compound; symmetry; functional; calculated min. direct gap [eV]; bandgap calculated with spin–orbit coupling (SOC) [eV]
CsTlRuCl6; P312, trigonal; r2SCAN+rVV10; 0.89; 0.75